Q: What does HSE06 give for BaW2O6 (C2/m)?
A: The energy of formation is -2.37 eV per atom.